Computed values

An O atom (neighbours Ga at 1.95 Å (which has 3 O), Ga at 1.96 Å (5 O), In at 2.06 Å (4 O); 2.37 Å from the defect) at an O vacancy (charge 0; the missing O was bonded to 2 In, 1 Ga and 1 Zn; nearest metals Ga at 1.4 Å, In at 2.0 Å, Zn at 2.5 Å, In at 2.7 Å and Zn at 3.2 Å) in InGaZnO4 in the amorphous phase (spectral broadening 1 eV, measured ZnO peak used as the energy calibration standard) was studied in LAK with a full core hole on r2SCAN geometries (remark: such values missed their lab check; a learned potential made the glass), where its onset of the O K-edge absorption (where the cross-section reaches 0.25 Mb) equals 531.45 eV, its centroid of the O K-edge absorption (over 528 to 548 eV) equals 538.69 eV, its peak energy of the O K-edge absorption (1st of 3 peaks) equals 533.4 eV, its peak energy of the O K-edge absorption (2nd of 3 peaks) equals 537.8 eV and its peak energy of the O K-edge absorption (3rd of 3 peaks) equals 541.0 eV.